crystal	symmetry	case	theory	remark	result	experiment
ordered Zr<sub>0.5</sub>Ti<sub>0.5</sub>O<sub>2</sub>	Cmmm, no. 65	biaxially strained by -0.5% in the (001) plane	DFT-LDA	-	hole conductivity effective mass (directional harmonic mean) 1.814 m₀	-
Fe<sub>2</sub>OF<sub>3</sub>	Amm2, no. 38	-	GGA-PBE	doubtful	cell length a 12.44 Å; length of lattice vector b 7.015 Å; lattice parameter c 6.600 Å; mass per unit volume 4.261 g/cm³; mean distance to the closest neighbouring atom 1.987 Å; shortest distance between iron and a neighbouring atom 1.837 Å	-
TiVO<sub>4</sub>	Cmmm, no. 65	biaxially strained by -2.4% in the (100) plane	PBE+U	-	net spin moment 0.2 μB/atom	-
ordered GaSe<sub>0.25</sub>S<sub>0.75</sub>	P3m1, no. 156	biaxially strained by +0.5% in the (0001) plane	PBEsol+D3	-	calculated band-gap energy 1.2 eV	-
ordered Ba<sub>0.5</sub>Sr<sub>0.5</sub>HfO<sub>3</sub>	Amm2, no. 38	-	GGA-PBE	-	V/N 14 Å^3/atom	-
CdSnO<sub>2</sub>	P2<sub>1</sub>/m, no. 11	using the PbSnO<sub>2</sub> cell parameters	HSE06@PBE	-	calculated band-gap energy 1.1 eV	-
EuTa<sub>2</sub>O<sub>6</sub>	P4/mmm, no. 123	biaxially strained by -1.6% in the (001) plane	PET-OMat-S (machine-learned potential)	-	E(ε) − E(0) 9.599 meV/atom; ⟨σ<sub>∥</sub>⟩ (tension positive) -6.967 GPa	-
KRbInAgCl6	F-43m	-	GGA-PBEsol	-	calculated smallest direct gap 0.762 eV	-
Hg-1223 (HgBa<sub>2</sub>Ca<sub>2</sub>Cu<sub>3</sub>O<sub>8</sub>)	-	-	GGA-PBE	-	cell length a 3.902 Å; lattice parameter c 16.28 Å; mass per unit volume 5.854 g/cm³; mean distance to the closest neighbouring atom 2.133 Å; distance from mercury to the closest atom in its first coordination shell 2.011 Å; longest center-to-vertex distance in the Hg coordination polyhedron 2.011 Å	a = 3.85, c = 15.95 Å (Hg-1223)
TiNbN<sub>2</sub>	C2/m, no. 12	-1.5% strain applied along the [010] axis	PET-MAD-S 1.6 (machine-learned potential)	-	V/N 10 Å^3/atom	-
BaAl<sub>4</sub>	I4/mmm, no. 139	P = 2 GPa	PET-OMat-S (machine-learned potential)	-	minimum optical phonon frequency ω<sub>min</sub> at the Γ point (imaginary modes negative) 81.63 cm⁻¹	-
ordered Ga<sub>0.5</sub>Al<sub>0.5</sub>N	P3m1, no. 156	biaxially strained by +1.5% in the (0001) plane	GGA-PBE	-	V/N 11 Å^3/atom	-
thallium iodide	-	freestanding sheet, +3% in-plane biaxial strain	r2SCAN+rVV10	without LO-TO splitting	maximum zone-center phonon frequency (no LO-TO splitting) 95 cm⁻¹	-
rubidium hydroxide	P2<sub>1</sub>/m, no. 11	-	GLLB-SC	-	calculated smallest direct gap 7.418 eV	-
V2WC3	P-62c	-	PET-OMAD-S (machine-learned potential)	-	bulk elastic modulus 309 GPa	-
lanthanum aluminate	I4/mcm, no. 140	biaxially strained by +1% in the (001) plane	GGA-PBE	-	static relative permittivity 32	unstrained LaAlO3 (R-3c): static permittivity = 24 (single crystal, 300 K, at 10 GHz)